Calculated properties

Formula, Symmetry, System, Theory, Remark, Result
gas-phase adduct of RhCl₃ with N₂H₄ preceding protonolysis to Rh(NH₂NH)Cl₂ and HCl, -, singlet, ωB97X-D3(BJ), a ground state's spin is unsure, molar entropy at 298 K and 1 bar referenced to the isolated reactants -179.8 J/(mol K)
CH₃Cl on the Si-terminated (101̄2) surface of NbSi₂, -, -, detailed balance with unit sticking on r²SCAN+rVV10//rev-vdW-DF2, the same calculation in rev-vdW-DF2 missed its lab check on binding energies, log10 k_des (s⁻¹) at 200 °C 11.0; log10 k_des (s⁻¹) at 300 °C 11.7; log10 k_des (s⁻¹) at 400 °C 12.1
TaN(001)/a-SiO₂/TaN(001) (+4.0 O/nm²), -, O atom (bonded to 2 Si at 1.70 Å and 1 Ta at 2.72 Å; 2.6 Å into the amorphous SiO2 from the electrode's outer plane) in a stack, DFT (r2SCAN), one small model of the interface, Bader partial charge q of oxygen (ground state) -1.67 e; number of electrons gained by the core-ionized atom in bands within ~1 eV of E_F 0.00
Mo at the coincidence interface of Ru(0001) with Ta-terminated WC-type TaN(0001), -, "one solute atom per 1.01 nm², matched at 16:13 surface cells, rotated by 13.9°, TaN strained by 2.2% and 2.2%", DFT (r2SCAN), "not checked against measurements; an idealized interface, with no sites tried inside the TaN; the host has moments that may be an artifact; the conductor would break within itself first", "E_seg,FS (solute, bulk Ru substitutional site to TaN fracture surface, negative if bound) 0.86 eV"
nickel disilicide, Fm3̄m, "isolated [110] nanowire with a diameter of 1.02 nm, made, 24 atoms per repeat, as Ni8Si16", DFT (r2SCAN), -, bond deficit of the ideal cut normalised to the bulk bond count (r_cut = 2.8 Å) 22 %; fraction of atoms with CN < CN_bulk in the ideal bulk-truncated structure 71 %
interstitial W inside the layer in free-standing monolayer WS2 (2H) under 2% biaxial compression, -, -, hybrid DFT (HSE06), the same atoms are lower as another defect; not checked against measurements, "neutral-state formation energy with body-centred cubic tungsten as the reference phase 6.53 eV; E_form of the neutral defect, W-rich 6.53 eV; E_form of the neutral defect, S-rich 9.23 eV"
wurtzite ZnO, P63mc, "Sn on Zn's site next to a vacancy of Zn, charge +1, spin 1/2, about C1 symmetry, nucleus: Zn with 4 O at 1.93 to 2.01 Å, 2.01 Å from the atom with the most spin", hybrid DFT (HSE06), -, ⁶⁷Zn electric quadrupole coupling e²qQ/h 17.3 MHz; EFG asymmetry (V_xx − V_yy)/V_zz 0.19; site spin magnetisation (Voronoi-cell integration) 0.007 electrons; s-orbital spin population in the atom's PAW sphere -0.004 electrons; integrated p spin density inside the atomic PAW sphere -0.006 electrons; d-projected spin magnetization within the atom's PAW sphere 0.018 electrons
Y-substituted wurtzite Ga₀.₇₅Sc₀.₂₅N (4.17% cation-site substitution), -, "stress-free, one quasi-random Ga34Sc12Y2N48 cell, single domain", DFT (LDA), not checked against measurements, "piezoelectric tensor component e33 1.81 C/m²; piezoelectric tensor component e31 -0.57 C/m²; piezoelectric tensor component e15 -0.30 C/m²; e31,f -1.50 C/m²"
CRu₃Sc, Pm3̄m, -, DFT (r2SCAN), not checked against measurements, "open-sheet share of the Fermi surface area 51 %; relative Fermi surface area of closed hole-like pockets 39 %; S_e,closed/S_FS (area ratio, closed electron pockets to total Fermi surface) 10 %"
the gas-phase reaction Si(CH3)3(NHSi(CH3)3) + Si(OH)(OSiH3)3 → Si(OH)(CH3)3 + Si(CH3)3(NHSi(OSiH3)3), -, second reactant: a molecular model of a lone silanol; surface modeled: silica, ωB97M-V//ωB97X-D3(BJ), not checked against measurements, enthalpy change from reactants to products at 298 K -10.0 kJ/mol; free enthalpy of reaction Δ_rG at 100 °C and 1 bar -4.8 kJ/mol; free enthalpy of reaction Δ_rG at 200 °C and 1 bar -3.6 kJ/mol; free enthalpy of reaction Δ_rG at 300 °C and 1 bar -2.3 kJ/mol; free enthalpy of reaction Δ_rG at 400 °C and 1 bar -1.1 kJ/mol
single platinum solute atom on a substitutional site 3.0 Å below the (100) surface of molybdenum, -, -, BEEF-vdW on rescaled rev-vdW-DF2 geometries, the same calculation in rev-vdW-DF2 missed its lab check on pure metals, "substitution energy E_sub (Pt on the Mo site, elemental solid reference states) 0.45 eV; energy change on moving the impurity to this site from an equivalent site 4.6 Å below the surface 0.22 eV"
O at an interstitial site in amorphous In-Ga-Zn oxide (In:Ga:Zn = 2:1:1 at. ratio), -, "at a site where it rests at charge 0 as a peroxide ion, with O bonded to Ga at 2.01 Å, In at 2.18 Å, and O bonded to In at 2.20 Å, In at 2.21 Å, In at 2.60 Å", DD-PBE0, "a learned potential made the glass; not checked against measurements, and a related check on crystals missed; one site in one model", (0/−2) thermodynamic transition level below the conduction band edge 0.99 eV; (0/−2) thermodynamic transition level above the valence band edge 2.32 eV
c-indium oxide, -, "substitutional Zn impurity at the In site (ZnIn), charge +1, spin 1, on the In site with 6 O at a mean 2.19 Å, about C2 symmetry, nucleus: In with 6 O at 2.13 to 2.29 Å, 4.79 Å from the atom with the most spin, mean of 2 alike", hybrid DFT (HSE06), "a lower, rearranged state exists", site spin magnetisation (Voronoi-cell integration) 0.000 electrons; s-orbital spin population in the atom's PAW sphere -0.002 electrons; d-projected spin magnetization within the atom's PAW sphere 0.002 electrons
W5 cluster on Al(111), -, unreacted with the surface, RPBE, the same calculation in r2SCAN+rVV10 missed its lab check; rests on an intact structure that is metastable against reacting with the surface, energy of the heaped or upright form less the flat-lying form -0.03 eV
bare Rh(111) slab, -, "surface Rh atom (bonded to H and 9 Rh; level with the adsorbate-free surface's top heavy atom; one of 6 alike) beside reacted AsH3 (split into As (on Rh) and 3 × H (on Rh)), coverage 1.01 per nm²", PBEsol ΔSCF on r²SCAN+rVV10 geometries, "its lab check passed, but had no case like this; other products may be lower", Rh 3d5/2 XPS peak position on a Fermi-referenced binding-energy scale calibrated with one measured line 306.82 eV; Rh 3d5/2 BE shift from the substrate signal -0.40 eV
cassiterite (tin dioxide), -, substitutional Pb impurity at the Sn site (PbSn), r²SCAN with HSE06 band edges, -, sole stable charge state 0.00 e
cuprite cuprous oxide, -, substitutional Fe impurity at the Cu site (FeCu), hybrid DFT (HSE06), "spin-orbit coupling matters here, and is left out; less sure for a partly filled d or f shell; this method missed its lab check", (+1/0) thermodynamic transition level above the valence band edge 0.98 eV; (+1/0) thermodynamic transition level below the conduction band edge 1.05 eV
solid Al(C14H28NSi3)(Et)2 (C14H28NSi3 has SMILES C[Si](C)(C)[C-]([Si](C)(C)C)[Si](C)(C)c1ccccn1), -, "molecular crystal, space group P-1, 2 formula units per primitive cell", rev-vdW-DF2, -, calculated density 1.116 g/cm³
Ta(NH)I* → Ta(NH)* + I* on the N-terminated ε-TaN(101̄1) surface, -, -, r²SCAN+rVV10//rev-vdW-DF2, this method puts whole depositions too far uphill, reaction energy with each species adsorbed separately 0.12 eV
defect complex of an oxygen vacancy and an added sulfur atom near the a-SiO₂/a-InGaZnO₄ heterointerface (model 2), -, 1.7 Å into the amorphous SiO2 from interface 1, DFT (r2SCAN), one site in one model; includes a wider rearrangement of the stack; not checked against measurements, "binding energy with respect to atomic S (positive = exothermic binding), q = +2 → +2 3.85 eV; binding energy of S relative to a free S atom (positive if bound), Fermi level at the VBM of amorphous InGaZnO₄ 3.85 eV; binding energy E_b referenced to an isolated S atom, positive for a bound state, for the Fermi level at the middle of the amorphous InGaZnO₄ band gap 4.21 eV"
Al(CH3)F adsorbed on Al/Rh-terminated RhAl(110), -, -, RPBE//rev-vdW-DF2, the same calculation in rev-vdW-DF2 missed its lab check, "E_form using solid Al and CH₄, HF and H₂ gases as references -1.84 eV"
reaction Al(CH₃)₂Cl* + TaI₅* → Al(CH₃)₂ClI* + TaI₄* on the Al-terminated Al₃Ta(110) surface, -, -, rev-vdW-DF2, this method puts whole depositions too far uphill, reaction energy with each species adsorbed separately -0.98 eV
alpha-quartz silica, P3₂21, "substitutional Zn impurity at the Si site (ZnSi), net spin 1 μB at charge +1 and 0 μB at charge 0, in a metastable form at charge +1", HISS + one-dimensional multiphonon theory with HSE06 coupling, "it has rearranged away from the named sites; the same atoms are lower as another defect; one vibration describes it poorly; the carrier changes its orbital on the way; from an extrapolated curve; other routes probably dominate; such values missed their lab check badly, and real capture can be far faster", "σ_p (direct multiphonon, 300 K, q = 0) 2.3e-15 cm²"
a-InGaZnO (In:Ga:Zn = 10:1:1), -, "O atom (bonded to 2 In and 1 Zn at 1.93 to 2.08 Å), defect-free, quenched sample 1", HSE06 on r²SCAN geometries, such values missed their lab check; a learned potential made the glass, ¹⁷O quadrupolar coupling constant C_Q 5.13 MHz
"aqueous conversion of [CeF2(H2O)6]⁺ (dodecahedral, doublet) to [CeF2(H2O)4]⁺ (octahedral, doublet)", -, balanced by liquid water, LC-ωPBE-D3(BJ)/SMD//B3LYP-D4 with no outer waters, not checked against measurements, standard Gibbs energy difference (products − reactants) at 25 °C -12.5 kJ/mol
a-InGaZnO (In:Ga:Zn = 5:1:3), -, "O atom (bonded to 3 In; 3.02 Å from the defect) at an O vacancy (charge +2; the missing O was bonded to 2 In and 2 Zn; nearest metals Zn at 2.3 Å, In at 2.6 Å, Zn at 2.8 Å, In at 2.8 Å and Ga at 3.1 Å)", LAK on r²SCAN geometries, such values missed their lab check; a learned potential made the glass; includes a lasting rearrangement of the glass, ¹⁷O quadrupolar coupling constant C_Q 4.03 MHz
gas-phase dissociative ionization e⁻ + Sn(OMe)3 → Sn(OMe)2 + OCH3⁺ (rearranged) + 2 e⁻, -, -, ωB97M-V//ωB97X-D3(BJ), not checked against measurements, minimum energy thermochemically required for the reaction at 0 K 8.32 eV
β-Si₃N₄(0001) surface with 6.0 NH₂ and 6.0 NH groups per nm², -, "C atom (in C13H17HfO; bonded to 3 H and C; one of 2 alike) of the adsorbed product of the step N-H* + Hf(MeCp)2Me(OMe) → N-Hf(MeCp)2(OMe)* + CH4, coverage 0.67 per nm²", PBEsol ΔSCF on r²SCAN+rVV10 geometries, "its lab check passed, but had no case like this; the product may have lower forms", "C 1s core ionization energy (relative to the vacuum level of the surface with no adsorbate, calibrated using one experimental peak) 289.70 eV"
gaseous ZnEt2(NCMe), -, name: (acetonitrile)diethylzinc, ωB97X-D3(BJ), -, ZPE 4.784 eV
polar dissociation of an isolated GeHI molecule to GeH⁺ and I⁻ by electron impact, -, -, r²SCAN-D4//ωB97X-D3(BJ), not checked against measurements, minimum energy thermochemically required for the reaction at 0 K 7.87 eV
perovskite SrHfO3 with 1 Ga for Hf and 1 F for O in 8 formula units, -, "lowest arrangement found, stress-free, space group P1", r²SCAN+rVV10, not checked against measurements, average bond length d_av of Sr 2.692 angstrom; minimum Sr bond distance d_min 2.498 angstrom; Sr-site ECoN 8.4; max. Sr displacement from ideal site 0.18 angstrom; average bond length d_av of Hf 2.071 angstrom; minimum Hf bond distance d_min 1.964 angstrom
silicon, -, "O interstitial (Oᵢ), in the lowest form on its migration path", DFT (r2SCAN), a doubtful electronic state; this method missed its lab check, relaxation volume in charge state 0 12.4 Å3